DFT results

Within HSE, Ga2HgBaCl8 [R-3] is found to have a calculated band gap of 3.4 eV.
NpBa2F8 [C2/m] was studied in HSE, where its calculated band gap equals 4.0 eV.
GaHgBr [P3m1] was studied in r²SCAN+rVV10, where its calculated band gap equals 0.0 eV.
Within HSE, GaRuBaP [P4/nmm] is found to have a calculated band gap of 0.0 eV.